DFT results

Within r²SCAN+rVV10, Ag3Ge in P63/mmc is found to have a theoretical electronic band gap of 0.00 eV.
Within TPSS, Ba2CuBr6 in I4/mmm (remark: doubtful: it includes the strain energy of another functional's geometry) is found to have a formation enthalpy of -1.63 eV/atom.
P in P2/m was studied in BEEF-vdW, where its G_Hill equals 16.25 GPa, its E_VRH equals 39.65 GPa and its isotropic Poisson ratio (VRH) equals 0.220. In the lab, P (plastic crystal phase) shows a shear modulus of 1.8 GPa. In the lab, P (white, I-43m) shows a Young's modulus of 4.61 GPa and a Poisson's ratio of 0.335.
antiperovskite Sc3InN in Pm-3m ((111)-plane biaxial strain: -1.2%) was studied in vdW-DF-cx, where its theoretical electronic band gap equals 0.00 eV.
Within LDA, NbSn2SSe5 in P3m1 is found to have a density of states N(E) averaged over approximately EF ± 0.2 eV of 0.297 states/eV per atom.
Within PBEsol, La2Fe17 in R-3m (+2% biaxial strain in the (0001) plane) is found to have a spin polarization near the Fermi level of -7.84 %, a highest spin moment of any atom of 2.521 μB, an E(ε) − E(0) of 4.733 meV per atom and an average in-plane normal stress (+ tensile, − compressive) of 2.454 GPa.
Within WC, HgInGa4Se8 in P-42m ((001)-plane biaxial strain: +0.5%) is found to have a density of states N(E) averaged over approximately EF ± 0.4 eV of 0.252 states/eV per atom.
Within PET-OMAD-S (machine-learned potential), Nb2Ru in I4/mmm is found to have a stiffness matrix element C44 of 62.94 GPa, an isotropic Poisson ratio (VRH) of 0.375, a polycrystalline P-wave velocity of 5.355 km s⁻¹, an isotropic aggregate VS of 2.394 km s⁻¹ and a ΘD (elastic) of 317.7 K.